First-principles data

1. AlHg$_2$LiSe$_4$ (I-4, no. 82): vdW-DF3-opt2 E$_f$ -0.61 eV per atom
2. MoMnBa$_2$O$_6$ (Fm-3m, no. 225), under 10 GPa: PBEsol+DMFT largest long-lived d-shell local moment in the paramagnetic state 4.717 μB, max. d-shell μ$_{inst}$ 4.746 μB
3. Pt5Mn (P4/mmm): LDA (VWN) (remark: not the ground state) magnetization M 0.62 μB per atom
4. BaCuSO6 (P312): MACE-MPA-0 (machine-learned potential) Hill-averaged shear modulus G$_H$ 33.61 GPa, aggregate Young's modulus Y (VRH) 89.16 GPa, elastic modulus C$_{11}$ 152.8 GPa, elastic modulus C$_{12}$ 66.16 GPa, elastic modulus C$_{13}$ 51.22 GPa, elastic modulus C$_{33}$ 132.6 GPa